Calculated properties

| Compound | Symmetry | Case | Theory | Result |
|---|---|---|---|---|
| cotunnite (PbCl2) | - | (110) slab, 3.6 Å thin film | DFT (PBEsol) | mean NN distance 2.614 Å; z_max − z_min of the slab's atomic positions 3.266 Å; smallest interatomic separation 2.548 Å |
| AgHg2InSe4 | I-42m | neutral H_i, 32 atoms/cell | DFT (PBEsol) | maximum host-atom displacement 0.831 Å |